{"formula": "the gas-phase silylation Rh(Me-amd)(CO)2 + Si2H6 → Rh(SiH3)(CO)2 + SiH3N(C(CH3)(NCH3))(CH3)", "case": "Me-amd: N,N'-dimethylacetamidinate", "xc": "ωB97X-D3(BJ)", "reacting Rh-N bond length in reactant 1 [angstrom]": 2.07, "Mayer bond order of the reacting Rh-N bond in the first reactant": 0.93, "Hirshfeld charge q_Rh in reactant 1 [e]": 0.22, "Si–Si distance of the second reactant's reacting bond [angstrom]": 2.33, "Mayer bond order of the reacting Si–Si bond in the second reactant": 0.95, "q_Hirshfeld(Si) at the reaction site in reactant 2 [e]": 0.2}